LDA on r2SCAN+rVV10 geometries run on isolated GaN(10-10) slab of 6 cation planes built from the P6_3mc wurtzite phase, 2×1 cell, bare, 1 In_Ga per 33 Å² cell, dopants in the outermost cation layer (remark: not checked against measurements) finished: solution energy (taking up wurtzite InN and giving off wurtzite GaN) = 0.065 eV per In, change in E_vac(dopant side) − E_vac(far side) due to doping = -0.44 eV
LDA on r2SCAN+rVV10 geometries run on slab model of the monoclinic ZrO2 (-111) surface (P21/c, free-standing, 6 cation layers), clean surfaces, 2 In substituting for Zr and 1 O vacancy per 44 Å² cell, dopants in the subsurface (second) cation layer (remark: not checked against measurements; includes a move of the O vacancy to the surface) finished: incorporation energy per In dopant from C-type In2O3, with monoclinic ZrO2 as by-product = 0.684 eV per In, change in E_vac(dopant side) − E_vac(far side) due to doping = -0.67 eV